DFT results

With HISS, we obtain for a cubic Sc2CrH6(111) slab (Fm-3m, no. 225) (11.2 Å film) a theoretical band gap of 1.9 eV.
Calculations on a tetragonal LiBaBi(100) slab (P4/nmm, no. 129) (10.0 Å film) with HSE yield a theoretical band gap of 0.9 eV.
Calculations on the (110) surface of LiGaSi (F-43m) (16.4 Å film) with HSE yield a theoretical band gap of 0.0 eV.
Calculations on Ag2HgSnS2Se2 (P1) with HSE yield a theoretical band gap of 0.8 eV.
Calculations on a tetragonal Ca5Zn4Ga(101) slab (P4/mmm, no. 123) (14.2 Å film) with SG4 yield a theoretical band gap of 0.0 eV.
Calculations on the (100) surface of Na4InBr5 (I4/m) (4.8 Å film) with HSE yield a theoretical band gap of 2.8 eV.
With r²SCAN, we obtain for monoclinic PdAgF4 (C2/m, no. 12) a theoretical band gap of 0.0 eV.
Calculations on tetragonal ordered Sr0.75Ca0.25ZrO3 (P-42m, no. 111) with r2SCAN0 yield a theoretical band gap of 6.4 eV.